DFT results

## Hf5AlC2 [P-6m2]
PBEsol results
formation energy: -0.6 eV per atom

## titanium disulfide [Pca21]
PBEsol results
remark: without LO-TO splitting
highest zone-center phonon frequency: 407 cm⁻¹

## palmierite-type Ba3Nb2O8, -2% biaxial strain in the (10-10) plane
r2SCAN+rVV10 results
energy relative to the unstrained cell: 6.801 meV/atom
mean in-plane stress, positive in tension: -3.242 GPa

## cubic perovskite SrFeO3 [Pm-3m]
PBEsol results
density of states within about 0.2 eV of the Fermi level: 0.223 states/eV per atom
spin polarisation near the Fermi level: -31.09 %
largest spin moment on one atom: 2.786 μB
observed: ordered moment = 2.7 μB (perovskite, for Fe, 77 K, helical spin structure)

## zirconium titanium tin sulfide ZrTiSnS6 [Cm]
optB88-vdW results
formation energy: -1.3 eV per atom

## intermetallic Ca2CoNi2 [C2/m]
r2SCAN results
remark: not the ground state
net magnetic moment: 0.0 μB per atom

## RbPt2Se3 [R-3m]
HSE06 results
calculated smallest direct gap: 1.794 eV

## Na2Li2ZrO4 [C2/m]
PBEsol results
remark: doubtful
hole mass (harmonic mean over directions): 1.400 m_e

## intermetallic TiAu2 [I4/mmm]
LDA results
density of states within about 0.2 eV of the Fermi level: 0.700 states/eV per atom
mean Fermi velocity: 1.630 10⁵ m/s
largest spin moment on one atom: 0.000 μB

## ordered TiTe0.75Se0.25 [C2]
HSE06 results
calculated band gap: 0.0 eV

## PbSn4SeTe4 [I4mm]
optB86b-vdW results
remark: doubtful: it includes the strain energy of another functional's geometry
formation energy: -0.3 eV per atom

## lanthanum gallium selenide LaGaSe2 [R-3m]
LDA results
volume: 27 Å³ per atom